Crystal & System & Theory & Remark & Stable charge with the Fermi level at the VBM of orthorhombic Hf0.5Zr0.5O2 [e] & Stable charge with the Fermi level at the CBM of orthorhombic Hf0.5Zr0.5O2 [e] \\
\hline
interstitial O near the interface of orthorhombic Hf0.5Zr0.5O2(100) on amorphous SiO2 & 4.4 Å into the amorphous SiO2 from interface 1, bonded to 2 Si at charge 0, bonded to 2 Si at charge -2 & HISS & one site in one model; shallow levels aren't counted; the defect moves or rebonds away from this site; its depth differs with its charge & 0.00 & -2 \\
H interstitial near the o-Hf₀.₅Zr₀.₅O₂(100)/a-Al₂O₃ interface & amorphous Al₂O₃ layer, 1.4 Å away from interface 1, bonded to 1 oxygen when the charge is +1, and to 1 hafnium and 1 zirconium when it is -1 & HSE06 & one site in one model; shallow levels aren't counted; its depth differs with its charge & 1 & -1 \\